Computed values

Br5 Cd2 Cs1 (P2_1/m) by r²SCAN+rVV10 => lowest zone-centre optical mode frequency 15 cm-1, highest zone-centre vibrational frequency including the LO shift 235 cm-1